Calculated properties

crystal & case & method & remark & result \\
\hline
clean NiAl(110) & reaction HfCl4 → HfCl3* + Cl* at a full inhibitor layer of aniline (bound by aniline → C6H6N* + ½ H2; 4.3 per nm²), less one molecule per cell,, A = 0.92 nm² per cell & rev-vdW-DF2//r2SCAN+rVV10 & not checked against measurements; the top may be a constrained point on the way into the layer & E_TS relative to the separated reactants 0.14 eV; change in transition-state energy due to the inhibitor (inhibited − uninhibited, most favorable site on each) 1.09 eV \\
Mo native oxide, modeled as a-MoO3 with 4.1 OH/nm² & reaction O-H* + MoO2Cl2 → O-MoO2Cl* + HCl at a full inhibitor layer of butylphosphonic acid (bound by BuPO3H2 + OH* → PC4H10O3* + H2O; 3.4 per nm²), less one molecule per cell,, A = 1.46 nm² per cell & r2SCAN+rVV10 & not checked against measurements; from a constrained structure, not a true saddle; one patch of a glass that a learned potential made; the products lie above the transition state; the reference layer relaxed to a lower form & E_TS relative to the separated reactants -0.21 eV; change in transition-state energy due to the inhibitor (inhibited − uninhibited, most favorable site on each) -0.23 eV \\
clean Ru(0001) surface & reaction Ru(EtCp)(NC4H4) → C11H12NRu* + H* (by C-H scission; Ru(EtCp)(NC4H4) = (ethylcyclopentadienyl)(pyrrolyl)ruthenium) at a full inhibitor layer of aniline (bound by aniline → C6H6N* + ½ H2; 1.9 per nm²), A = 1.57 nm² per cell & r2SCAN+rVV10 & not checked against measurements; a spectator ligand has slipped on or left its metal; the inhibitors move aside, over an unknown barrier & E_TS relative to the separated reactants -1.05 eV; reaction barrier from the adsorbed state 0.73 eV; change in transition-state energy due to the inhibitor (inhibited − uninhibited, most favorable site on each) 2.40 eV \\
hydroxylated monoclinic ZrO2(-111), with 4.5 bridging OH per nm² & reaction [C4H10O3P]H* + Ru(EtCp)2 → [C4H10O3P]Ru(EtCp)* + EtCpH (Ru(EtCp)2 = bis(ethylcyclopentadienyl)ruthenium) at a full inhibitor layer of butylphosphonic acid (bound by BuPO3H2 + OH* → PC4H10O3* + H2O; 4.5 per nm²), 1.33 nm² cell & rev-vdW-DF2//r2SCAN+rVV10 & not checked against measurements; the reference layer relaxed to a lower form & E_TS relative to the separated reactants 2.50 eV; reaction barrier from the adsorbed state 3.20 eV; E(adsorbed products) − E(separated reactants) 1.61 eV; energy of the separated products relative to the separated reactants 2.63 eV \\
amorphous HfO2 with 6.7 OH per nm² & reaction Hf(NMe2)4 → HfC8H24N4(H)* (in which the surface's O-H bond parts, with what it took from the surface in brackets; Hf(NMe2)4 = tetrakis(dimethylamido)hafnium) at a full inhibitor layer of hexanethiol (bound by HexSH + OH* → C6H13S* + H2O; 4.2 per nm²), 1.19 nm² cell & r2SCAN+rVV10 & not checked against measurements; one patch of a glass that a learned potential made & E_TS relative to the separated reactants 0.99 eV; reaction barrier from the adsorbed state 1.73 eV; change in transition-state energy due to the inhibitor (inhibited − uninhibited, most favorable site on each) 3.44 eV \\
Cu2O(100) slab with 5.6 bridge-bonded OH per nm² (native Cu oxide model) & reaction MoOCl4 → MoOCl3* + Cl*, A = 1.43 nm² per cell & HSE06-D3(BJ)//r2SCAN+rVV10 & r2SCAN+rVV10 missed its lab check on barriers; a spin crossing wasn't calculated; its electronic state is in doubt & E_TS relative to the separated reactants -2.15 eV \\
amorphous SiO2 with 4.1 OH/nm² & reaction O-[C4H12NSi]* + MoOF4 → O-MoOF3* + [C4H12NSi]F at a full inhibitor layer of bis(dimethylamino)dimethylsilane (bound by SiMe2(NMe2)2 + H* → SiC4H12N* + C2H7N; 2.1 per nm²), A = 1.45 nm² per cell & r2SCAN+rVV10 & not checked against measurements; one patch of a glass that a learned potential made; the slab has a lower form & E_TS relative to the separated reactants 0.90 eV; reaction barrier from the adsorbed state 2.00 eV; E(adsorbed products) − E(separated reactants) -0.08 eV; energy of the separated products relative to the separated reactants 0.01 eV \\
clean W(110) surface & reaction HfCl4 → HfCl3* + Cl* at a full inhibitor layer of isopropanol (bound by iPrOH → C3H7O* + ½ H2; 4.0 per nm²), A = 1.48 nm² per cell & r2SCAN+rVV10 & not checked against measurements; the inhibitors move aside, over an unknown barrier; the top may be a constrained point on the way into the layer & E_TS relative to the separated reactants 0.33 eV; change in transition-state energy due to the inhibitor (inhibited − uninhibited, most favorable site on each) 3.35 eV \\